DFT results

1. InGaZnO₄ [P2/m, No. 10], defect pair of nitrogen at the oxygen position and a zinc antisite on the gallium site, Ga and Zn ordered in rows, charge +1, spin 1/2, on the O site with 2 Ga and 2 Zn at a mean 1.99 Å, about Cs symmetry, nucleus: Zn with 4 O at 1.91 to 2.01 Å, part of the defect, 3.16 Å from the atom with the most spin: DD-PBE0 on HSE06 geometries (remark: this charge is never the stable one; the isotropic part lacks core polarization) isotropic part of the zinc-67 hyperfine coupling -0.27 MHz, axial component (A∥ − A_iso)/2 of the ⁶⁷Zn hyperfine tensor 0.10 MHz